First-principles data

cubic Th3P4 (I-43d), p-type transport
functional: HSE06 with spin–orbit coupling
thermopower at 300 K for a doping level of 1e+18 cm⁻³: 569 uV/K
thermopower at 300 K for a doping level of 1e+19 cm⁻³: 372 uV/K
thermopower at 300 K for a doping level of 1e+20 cm⁻³: 191 uV/K
thermopower at 300 K for a doping level of 1e+21 cm⁻³: 69 uV/K